Ta4MoSSe9 (R3m, No. 160) ((0001) in-plane biaxial strain of +2.4%) was studied in rev-vdW-DF2, where its electronic DOS in a window of about ±0.4 eV centered on the Fermi energy equals 0.559 states/eV per atom.
Co2Pd2GeSi (P4mm, No. 99) was studied in LDA, where its electronic DOS in a window of about ±0.2 eV centered on the Fermi energy equals 1.067 states/eV per atom and its max. atomic spin moment m_s equals 0.000 μB.
ZrTiO4 (Pmmm, No. 47) (uniaxially strained by -1.2% along [010]) was studied in r²SCAN, where its hole effective mass (harmonic mean over directions) equals 2.115 m₀, its strain energy E_s equals 2.292 meV per atom and its uniaxial stress (tension positive) equals -4.922 GPa.
Rb2CdGeSe4 (I-4, No. 82) was studied in GGA-PBEsol, where its calculated E_g (direct) equals 1.472 eV.